DFT results

When a short-circuited RuO2(100)/Hf0.5Zr0.5O2(001)/RuO2(100) capacitor with a polar Pca2_1 film and O-terminated electrodes (10 cation planes thick, ordered alloy, rutile RuO2 strained to fit the film, abrupt single-domain model, polarization counted from cubic fluorite, planes counted from the interface that the polarization points away from) is calculated with r²SCAN+rVV10 (remark: not checked against measurements), the out-of-plane polar displacement of cations relative to anions in cation layer 8 is 0.22 Å and the out-of-plane polar displacement of cations relative to anions in cation layer 9 is 0.21 Å.